DFT results

LAK ΔSCF on r2SCAN geometries gives an O atom (of a hydroxyl; neighbours Zn at 2.06 Å (which has 4 O), Zn at 2.07 Å (4 O), Zn at 2.09 Å (4 O); H at 0.970 Å; 0.97 Å from the defect) at interstitial H (charge +1; as a hydroxyl; nearest metals Zn at 2.4 Å, Zn at 2.5 Å, Zn at 2.5 Å, Zn at 2.6 Å and Zn at 2.7 Å) in amorphous In-Zn-O with In:Zn = 1:5 (remark: a learned potential made the glass; includes a lasting rearrangement of the glass; without the cell's charged background, about 0.2 eV higher per unit of positive charge) a XPS chemical shift ΔE_b of the O 1s level relative to its mean in the defect-free film of 2.29 eV.

r2SCAN gives an O atom (bonded to 3 Ga; 3.98 Å from the defect) at an O vacancy (charge 0; the missing O was bonded to 2 Ga and 1 Zn; nearest metals Ga at 1.6 Å, Zn at 1.6 Å, Ga at 1.7 Å, Zn at 3.1 Å and In at 3.3 Å) in InGaZnO4 in the amorphous phase (remark: not checked against measurements; a learned potential made the glass; with the core hole its sign may differ) an O 1s binding energy shift in the initial-state approximation, relative to the O mean in the pristine film of 0.43 eV and a change in the atom's initial-state O 1s binding energy on introducing the defect of -0.02 eV.

r2SCAN-D4//ωB97X-D3(BJ) predicts that gaseous RuF3(NH2) (name: amidotrifluororuthenium) (remark: a ground state's spin is unsure) has a singlet energy relative to the quintet (without ZPE) of 0.45 eV and a triplet–quintet electronic energy gap, E(triplet) − E(quintet) of 0.19 eV.

r2SCAN+rVV10 predicts that the reaction MoO2Cl2 → MoO2Cl* + Cl* at a full inhibitor layer of hexafluoroacetylacetone (enol) (bound by Hhfac → C5HO2F6* + ½ H2; 2.8 per nm²) on TiN (100), bare (surface cell area 1.78 nm²) (remark: an unconfirmed saddle) has an atoms-in-molecules (AIM) charge of the reacting Ti atom at the transition state of 1.98 e, an atoms-in-molecules (AIM) charge of the reacting Mo atom at the transition state of 2.34 e and an atoms-in-molecules (AIM) charge of the reacting Cl atom at the transition state of -0.60 e.

r2SCAN-D4//ωB97X-D3(BJ) gives the product complex of the gas-phase reaction CoCp(CO)2 + Si(NH2)4 → Co(NHSi(NH2)3)(CO)2 + CpH (singlet; second reactant: a molecular model of an amino group; surface modeled: silicon nitride) (remark: not checked against measurements) a ΔH(298 K) relative to separated reactants of 85.1 kJ mol⁻¹.

RPBE gives W segregated to the coincidence interface between Ru(0001) and Si-terminated 3C-SiC(111) (1 solute per 0.76 nm², 4:3 surface unit cell match, twist angle 30°, SiC strain 1.4% and 1.4%) (remark: not checked against measurements; an idealized interface, with no sites tried inside the SiC) a lowest segregation energy, referenced to a substitutional site in bulk Ru (negative values favour segregation) of -0.28 eV.

HSE06 on r2SCAN geometries gives an O atom (bonded to 2 In and 1 Zn at 1.91 to 2.09 Å) in amorphous In-Ga-Zn-O (In:Ga:Zn = 5:1:6) (sample 4, generated by quenching, no defect introduced) (remark: such values missed their lab check; a learned potential made the glass) a ¹⁷O NMR quadrupolar coupling parameter C_Q of 5.39 MHz.

r2SCAN+rVV10 gives wurtzite AlN with Sc on 25% of the cation sites (stress-free, one quasi-random Al36Sc12N48 cell) a mean Born effective charge of aluminum at right angles to the c axis of 2.61 e, an average Born effective charge of Al, ∥ c of 2.73 e, a mean Born effective charge of scandium at right angles to the c axis of 2.98 e, an average Born effective charge of Sc, ∥ c of 3.24 e, a mean Born effective charge of nitrogen at right angles to the c axis of -2.70 e and an average Born effective charge of N, ∥ c of -2.86 e.

r2SCAN+rVV10 predicts that a 2-atom Ir cluster on α-cristobalite SiO2(101) with 4.9 single silanols per nm² (unreacted with the surface) (remark: this method missed its lab check; rests on an intact structure that is metastable against reacting with the surface; the flat form isn't level) has an energy of the heaped or upright form less the flat-lying form of -0.26 eV.

HSE06 on r2SCAN+rVV10 geometries gives the P21/c monoclinic phase of Hf0.5Zr0.5O2 with Lu dopants at 6.25% of cation sites and charge-neutralizing O vacancies at 1.56% of sites (epitaxially strained to the (111) plane of the polar phase at +2% biaxial strain, in its own lowest-energy orientation, single Hf15Zr15Lu2O63 SQS) (remark: not checked against measurements) a calculated band gap E_g (counting any defect levels) of 5.05 eV.

ωB97M-V/SMD//B3LYP-D4 predicts that the aqueous cleavage of the Si-O bond of Si(OSiH3)2F-OSiH3 (a cluster model of SiO2) by water (helped by H2PO4⁻) (3 further explicit waters, etchant at 1 mol/L, associative path) (remark: this method missed its lab check) has a ΔE(IM3, adduct) relative to separated reactants of -16.7 kJ mol⁻¹, an electronic energy of TS4 (Si–O bond cleavage) relative to the separated reactants of -14.1 kJ mol⁻¹ and a ΔE_elec of the product complex vs. separated reactants of -32.3 kJ mol⁻¹.

RPBE//rev-vdW-DF2 predicts that the reaction Ru(chd)(CO)3* → Ru(CO)3* + chd* on Ru(10-11) (chd: 1,3-cyclohexadiene) (remark: this method puts whole depositions too far uphill; a ligand is bound by another atom than usual) has a reaction energy for separately adsorbed reactants and products of -0.23 eV.